Computed values

At the r2SCAN level, orthorhombic Al3Cu2CoZr2Hf in Amm2 shows a nearest neighbours (Cu–Al) of 2.49 Å, a nearest neighbours (Co–Al) of 2.53 Å, a nearest neighbours (Hf–Co) of 2.59 Å and a nearest neighbours (Zr–Co) of 2.63 Å.
According to r2SCAN, monoclinic ScRaNaSi2O7 in P21/m has a nearest neighbours (Si–O) of 1.61 Å, a nearest neighbours (Sc–O) of 2.03 Å, a nearest neighbours (Na–O) of 2.41 Å and a nearest neighbours (Ra–O) of 2.86 Å.
According to r2SCAN, tetragonal Ir4MnCa2Ge3 in P-4m2 has a nearest neighbours (Ir–Ge) of 2.45 Å, a nearest neighbours (Mn–Ir) of 2.50 Å and a nearest neighbours (Ca–Ge) of 3.19 Å.
According to r2SCAN, triclinic Ca2Sb2O8 in P-1 has a nearest neighbours (O–O) of 1.44 Å, a nearest neighbours (Sb–O) of 1.89 Å and a nearest neighbours (Ca–O) of 2.26 Å.
According to r2SCAN+rVV10, In3SiF7 in Cm has a nearest neighbours (Si–F) of 1.67 Å and a nearest neighbours (In–F) of 2.29 Å.
According to r2SCAN, orthorhombic In5ZnCo6 in Cmmm has a nearest neighbours (Co–Zn) of 2.62 Å and a nearest neighbours (Co–In) of 2.63 Å.
According to r2SCAN+rVV10, monoclinic HgPbBaO2I2 in Cm has a nearest neighbours (Hg–O) of 2.03 Å, a nearest neighbours (Pb–O) of 2.31 Å, a nearest neighbours (Ba–O) of 2.62 Å and a nearest neighbours (Hg–I) of 3.39 Å.
According to r2SCAN, Ru3Rh5 in Pmm2 has a nearest neighbours (Ru–Ru) of 2.63 Å, a nearest neighbours (Ru–Rh) of 2.65 Å and a nearest neighbours (Rh–Rh) of 2.66 Å.
At the r2SCAN level, monoclinic PdAcKO3 in C2/m shows a nearest neighbours (Pd–O) of 2.03 Å, a nearest neighbours (Ac–O) of 2.50 Å and a nearest neighbours (K–O) of 2.81 Å.
According to r2SCAN, NiRh2In3 in P-3m1 has a nearest neighbours (Ni–In) of 2.71 Å and a nearest neighbours (Rh–In) of 2.72 Å.
At the r2SCAN+U+rVV10 level, monoclinic NH4MnCl3 in P21/c shows a nearest neighbours (N–H) of 1.02 Å, a nearest neighbours (H–Cl) of 2.29 Å and a nearest neighbours (Mn–Cl) of 2.52 Å.
At the r2SCAN level, monoclinic Ga2RuLu in P21/m shows a nearest neighbours (Ga–Ga) of 2.50 Å, a nearest neighbours (Ru–Ga) of 2.58 Å and a nearest neighbours (Lu–Ru) of 2.76 Å.
According to r2SCAN+rVV10, monoclinic UGe3S6 in P21/m has a nearest neighbours (Ge–S) of 2.19 Å and a nearest neighbours (U–S) of 2.70 Å.
At the r2SCAN level, RbPtSi in Cmce shows a nearest neighbours (Pt–Si) of 2.26 Å and a nearest neighbours (Rb–Si) of 3.67 Å.
According to r2SCAN, trigonal Sn2MgBa3O9 in P-3m1 has a nearest neighbours (Sn–O) of 2.05 Å, a nearest neighbours (Mg–O) of 2.09 Å and a nearest neighbours (Ba–O) of 2.91 Å.
At the r2SCAN level, hexagonal Zr2S in P63/mmc shows a nearest neighbours (Zr–S) of 2.65 Å.
According to r2SCAN, orthorhombic CoVNb in Amm2 has a nearest neighbours (V–Co) of 2.40 Å, a nearest neighbours (V–V) of 2.40 Å, a nearest neighbours (Co–Co) of 2.42 Å and a nearest neighbours (Nb–Co) of 2.80 Å.
According to r2SCAN, orthorhombic Mo7Ta in Pmmm has a nearest neighbours (Mo–Mo) of 2.71 Å and a nearest neighbours (Ta–Mo) of 2.74 Å.
According to r2SCAN+rVV10, C30H34 in P-1 has a nearest neighbours (C–H) of 1.08 Å and a nearest neighbours (C–C) of 1.21 Å.
At the r2SCAN level, Mg2MnRuAs2 in Ibam shows a nearest neighbours (Mn–As) of 2.54 Å, a nearest neighbours (Ru–As) of 2.56 Å and a nearest neighbours (Mg–As) of 2.68 Å.
According to r2SCAN, orthorhombic calcium thioaluminate (CaAl2S4) in Cccm has a nearest neighbours (Al–S) of 2.24 Å and a nearest neighbours (Ca–S) of 3.01 Å.
According to r2SCAN, monoclinic ZnAu2Sr2 in C2/m has a nearest neighbours (Au–Zn) of 2.62 Å, a nearest neighbours (Sr–Au) of 3.24 Å and a nearest neighbours (Sr–Zn) of 3.25 Å.
According to r2SCAN+rVV10, rhombohedral TmH2Cl in R-3m has a nearest neighbours (Tm–H) of 2.09 Å and a nearest neighbours (Tm–Cl) of 2.72 Å.
According to r2SCAN, hexagonal AlZr6As2 in P-62m has a nearest neighbours (Zr–Al) of 2.70 Å and a nearest neighbours (Zr–As) of 2.80 Å.
At the r2SCAN level, tetragonal PtGdSi in I41md shows a nearest neighbours (Pt–Si) of 2.38 Å and a nearest neighbours (Gd–Pt) of 3.13 Å.
At the r2SCAN level, tetragonal Co4MgP2 in P42/mnm shows a nearest neighbours (Co–P) of 2.21 Å and a nearest neighbours (Mg–P) of 2.60 Å.
At the r2SCAN level, tetragonal AgPt3Sr2Si4 in P-4m2 shows a nearest neighbours (Pt–Si) of 2.46 Å, a nearest neighbours (Ag–Si) of 2.55 Å and a nearest neighbours (Sr–Si) of 3.27 Å.
According to r2SCAN, tetragonal Pt3Mo in I4/mmm has a nearest neighbours (Mo–Pt) of 2.75 Å and a nearest neighbours (Pt–Pt) of 2.75 Å.
According to r2SCAN, Y2MgCo2 in Cmmm has a nearest neighbours (Co–Co) of 2.22 Å, a nearest neighbours (Y–Co) of 2.90 Å and a nearest neighbours (Mg–Co) of 3.01 Å.
According to r2SCAN+U+rVV10, orthorhombic CoCs2I4 in Pnma has a nearest neighbours (Co–I) of 2.59 Å and a nearest neighbours (Cs–I) of 3.78 Å.
At the r2SCAN level, Y6O5F8 in P21212 shows a nearest neighbours (Y–O) of 2.15 Å and a nearest neighbours (Y–F) of 2.23 Å.
At the r2SCAN level, orthorhombic ScAsSe in Pnma shows a nearest neighbours (As–As) of 2.49 Å and a nearest neighbours (Sc–Se) of 2.79 Å.